Within r2SCAN meta-GGA, BeP₂ [No. 92] (at 600 K) is found to have a median heat-carrier MFP of 150 nm, a κ-weighted median phonon speed of 4.6 km/s and a thermal-conductivity-weighted median phonon lifetime of 30 ps.
AgBiIn₄S₈ [No. 160] was studied in r2SCAN meta-GGA, where its average second-order on-site IFC of Ag atoms equals 47 N/m, its average second-order on-site IFC of Bi atoms equals 132 N/m, its average second-order on-site IFC of In atoms equals 114 N/m and its average second-order on-site IFC of S atoms equals 109 N/m.
ZrAl3-type Pd3In [I4/mmm] was studied in r2SCAN+SOC (remark: The undoped crystal's own electrons and holes change the coefficient by 10 μV/K or more up to 10²¹ per cm³ at 300 K, up to 10²¹ at 600 K and up to 10²¹ at 900 K, and the second set's often at heavier doping and lower temperature too. Those values, of which some even have their sign reversed, hang on the overlap, and on giving electrons and holes the same relaxation time), where its intrinsic Seebeck coefficient at 300 K equals 5 μV K⁻¹, its intrinsic Seebeck coefficient at 600 K equals 0 μV K⁻¹ and its intrinsic Seebeck coefficient at 900 K equals -12 μV K⁻¹.
Within r2SCAN+U, BaFe(BO3)2 [P-1] is found to have a barium phonon band centre of 90 1/cm, an iron phonon band centre of 273 1/cm, a boron phonon band centre of 851 1/cm and an oxygen phonon band centre of 461 1/cm.
Within HSE06+SOC, electrons in pseudowollastonite-type BaGeO3 [C2/c] is found to have a Seebeck coefficient (1e+18 cm⁻³ doping, 300 K) of -391 μV K⁻¹, a Seebeck coefficient (1e+19 cm⁻³ doping, 300 K) of -201 μV K⁻¹ and a Seebeck coefficient (1e+20 cm⁻³ doping, 300 K) of -63 μV K⁻¹.
Within r2SCAN+SOC, K₂SrCdSb₂ [No. 26] (remark: The undoped crystal's own electrons and holes change the coefficient by 10 μV/K or more up to 10¹⁸ per cm³ at 600 K and up to 10¹⁹ at 900 K, and the second set's often at heavier doping and lower temperature too. Those values hang on the gap, and on giving electrons and holes the same relaxation time. r2SCAN usually makes a gap too narrow. HSE06 gives these bands a gap of 0.73 eV) is found to have an intrinsic Seebeck coefficient at 300 K with DOS scattering of -924 μV K⁻¹, an intrinsic Seebeck coefficient at 600 K with DOS scattering of -490 μV K⁻¹ and an intrinsic Seebeck coefficient at 900 K with DOS scattering of -334 μV K⁻¹.
Within r2SCAN+rVV10 and r2SCAN, Ba₂InAsS₅ [No. 36] is found to have an average electronic dielectric constant of 6.60.
Within r2SCAN meta-GGA, α-NaNH2 [Fddd] is found to have a wavenumber of the highest-lying longitudinal polar phonon of 3449 1/cm.
MgNiGe₂O₆ [No. 15] (at 300 K) was studied in r2SCAN+U, where its lattice component of thermal conductivity (κl) equals 7.6 W/mK, its isotopically pure lattice thermal conductivity equals 7.6 W/mK, its polycrystalline lattice thermal conductivity (100 nm grain size) equals 4.7 W/mK, its lattice thermal diffusivity (D_lat) equals 2.9 mm²/s, its constant-volume heat capacity equals 2.58 MJ/(m³ K) and its mode-heat-capacity-weighted average anharmonic linewidth as a percentage of frequency equals 1.7.
Electrons in BaCuScTe3 [Cmcm] was studied in HSE06+SOC, where its Seebeck coefficient (1e+18 cm⁻³ doping, 600 K) equals -502 μV K⁻¹, its Seebeck coefficient (1e+19 cm⁻³ doping, 600 K) equals -316 μV K⁻¹, its Seebeck coefficient (1e+20 cm⁻³ doping, 600 K) equals -139 μV K⁻¹ and its Seebeck coefficient (1e+21 cm⁻³ doping, 600 K) equals -44 μV K⁻¹.
Within r2SCAN+SOC, hole transport in Zn₂SeS [No. 115] is found to have a Seebeck coefficient (1e+18 cm⁻³ doping, 300 K) of 493 μV K⁻¹, a Seebeck coefficient (1e+19 cm⁻³ doping, 300 K) of 304 μV K⁻¹, a Seebeck coefficient (1e+20 cm⁻³ doping, 300 K) of 149 μV K⁻¹ and a Seebeck coefficient (1e+21 cm⁻³ doping, 300 K) of 57 μV K⁻¹.
CaHfO3 [R-3] was studied in r2SCAN meta-GGA, where its mean atomic volume equals 13.5 Å^3/atom.
Within r2SCAN meta-GGA, CuCd2(PO4)2 [P-1] (at 300 K) is found to have a wavenumber below which vibrational modes carry 50% of the heat current of 46 1/cm and a wavenumber below which vibrational modes carry 90% of the heat current of 147 1/cm.
Within r2SCAN meta-GGA, the oxygen 1s core state in spinel Mg₂GeO₄ (reference: IrO2, in space group 136) is found to have a BE relative to the VBM of 528.48 eV, a chemical shift of the core level of -1.52 eV, a core-level binding energy shift due to initial-state effects of -3.91 eV and a final-state screening contribution to the chemical shift of 2.40 eV.
Within r2SCAN meta-GGA, NaBa₄Sb₃O₁₂ [No. 229] is found to have a phonon cutoff frequency of 792 1/cm, a maximum ωLO(Γ) of 775 1/cm, a DOS-weighted average phonon frequency ωav of 299 1/cm, a Debye temperature ΘD based on the mean phonon frequency ⟨ω⟩ of 574 K, a widest phononic band gap of 70 1/cm and a zero-point vibrational energy of 55.7 meV/atom.
Sr₂CrN₃ [No. 2] was studied in r2SCAN meta-GGA, where its cV(298 K) equals 0.432 kJ/(kg K).
Within r2SCAN+rVV10, KPrSiSe4 [P21] (at 300 K) is found to have a lattice thermal conductivity κL in the a direction of 0.84 W/mK, a LTC along the b-axis of 0.83 W/mK and a lattice thermal conductivity along the c axis of 0.47 W/mK.
Within r2SCAN meta-GGA, Al₂CO [No. 166] (at 300 K) is found to have a median heat-carrier MFP of 17 nm, a κ-weighted median phonon speed of 5.2 km/s and a thermal-conductivity-weighted median phonon lifetime of 3.3 ps.
Within HSE06+SOC, n-type carriers in MgMoO₄ [No. 15] is found to have a Seebeck coefficient (1e+18 cm⁻³ doping, 600 K) of -697 μV K⁻¹, a Seebeck coefficient (1e+19 cm⁻³ doping, 600 K) of -499 μV K⁻¹, a Seebeck coefficient (1e+20 cm⁻³ doping, 600 K) of -303 μV K⁻¹ and a Seebeck coefficient (1e+21 cm⁻³ doping, 600 K) of -123 μV K⁻¹.
Within r2SCAN meta-GGA, BaSnTeO₆ [No. 149] (at 300 K) is found to have a wavenumber below which vibrational modes carry 50% of the heat current of 62 1/cm and a wavenumber below which vibrational modes carry 90% of the heat current of 180 1/cm.
Electrons in TlF3 [Pnma] was studied in r2SCAN+SOC, where its Seebeck coefficient (1e+18 cm⁻³ doping, 300 K) equals -348 μV K⁻¹, its Seebeck coefficient (1e+19 cm⁻³ doping, 300 K) equals -163 μV K⁻¹ and its Seebeck coefficient (1e+20 cm⁻³ doping, 300 K) equals -46 μV K⁻¹.
N-type carriers in KSnSb [No. 186] was studied in HSE06+SOC, where its maximum S²σ/τ at 300 K equals 16 ×10¹⁰ W/(m K² s), its maximum S²σ/τ at 600 K equals 45 ×10¹⁰ W/(m K² s) and its maximum S²σ/τ at 900 K equals 80 ×10¹⁰ W/(m K² s).
Within r2SCAN+SOC, TaRhSi [Pnma] (remark: The undoped crystal's own electrons and holes change the coefficient by 10 μV/K or more up to 10²¹ per cm³ at 300 K, up to 10²¹ at 600 K and up to 10²¹ at 900 K, and the second set's often at heavier doping and lower temperature too. Those values hang on the overlap, and on giving electrons and holes the same relaxation time. HSE06 gives these bands no gap) is found to have a Sa (undoped, 300 K) of 19 μV K⁻¹, a Sa (undoped, 600 K) of 18 μV K⁻¹, a Sa (undoped, 900 K) of 10 μV K⁻¹, a thermopower S (undoped, b direction, 300 K) of 9 μV K⁻¹, a thermopower S (undoped, b direction, 600 K) of 4 μV K⁻¹ and a thermopower S (undoped, b direction, 900 K) of -1 μV K⁻¹.
Within r2SCAN+U, sarcopside Fe₃(PO₄)₂ [No. 14] is found to have a r.m.s. amplitude of vibration of oxygen parallel to the a axis at 298 K of 0.093 Å, a square root of the b-axis mean-square displacement of O at 298 K of 0.084 Å and an rms displacement of O along c at 298 K of 0.091 Å.